First-principles data

* a-SiO<sub>2</sub> (4.1 OH/nm²), band of the C-C stretch of CH3 bonded to C (mixed with the N-C stretch of CH3 bonded to N; one mode per cell) at the reacting site after the step O-H* + Hf(NEtMe)4 → O-Hf(NEtMe)3* + HNEtMe, 1.5 nm² surface cell: r2SCAN+rVV10 (remark: one small patch, and a learned potential made the glass; the product may have lower forms) bond length averaged over the stretching bonds 1.518 Å, longitudinal Cartesian force constant between the bonded atoms 19.2 eV/Å², proportion of the band due to the named motion 34 %
* H/Si(110) (H-capped everywhere but the reacting site), band of the antisymmetric Si-H stretch of SiH2 bonded to Cl and Ge (one mode per cell) at the reacting site after the step SiH2Cl2(g) → SiH2Cl* + Cl* (at two bonded surface atoms (bare Ge and bare Ge)), 1.3 nm² surface cell: r2SCAN+rVV10 (remark: the product may have lower forms) bond length averaged over the stretching bonds 1.478 Å, longitudinal Cartesian force constant between the bonded atoms 17.3 eV/Å²